Computed values

Task: estimate the HSE06 result for damiaoite (PtIn2) (+3% shear strain between [110] and [001]).
Answer: wavenumber of the lowest-lying optical phonon at the Brillouin zone centre (negative if imaginary) 130.8 cm-1

Task: estimate the vdW-DF-C09 result for Sn3Ge5 (space group P-4m2) (+1.5% biaxial strain in the (110) plane).
Answer: density of states within about 0.2 eV of the Fermi energy 0.064 states/eV per atom